Calculated properties

cubic scandium oxide (Ia-3), interstitial hydrogen, charge -1, atom: Sc with 6 O at 2.03 to 2.13 Å, 4.1 Å from the defect
functional: HSE06 ΔSCF on r2SCAN geometries
remark: such values missed their lab check, which had only other elements
core-level Sc 2p binding-energy shift (relative to the same site in the perfect crystal): -0.37 eV
core-level Sc 2p binding-energy shift (relative to the mean over Sc's sites in the perfect crystal): -0.28 eV